wurtzite aluminum nitride [P6₃mc], Li–Si complex (Li_Al–Si_Al), charge 0, spin 1/2, about C1 symmetry, nucleus: Al with 4 N at 1.87 to 1.91 Å, 1.89 Å from the atom with the most spin, the higher in isotropic coupling's size of 2 such by HSE06 (remark: the isotropic part lacks core polarization) => isotropic ²⁷Al HFCC -26.6 MHz, ²⁷Al anisotropic hyperfine constant b (A∥ = a + 2b) 1.00 MHz
alpha-alumina [R3̄c], Cl–Cl complex (Cl_O–Cl_O), charge +1, spin 1/2, about C1 symmetry, nucleus: Al with 6 O at 1.93 to 2.01 Å, 2.63 Å from the atom with the most spin by HSE06 (remark: this charge is never the stable one; the isotropic part lacks core polarization) => isotropic ²⁷Al HFCC 240 MHz, ²⁷Al anisotropic hyperfine constant b (A∥ = a + 2b) 15.9 MHz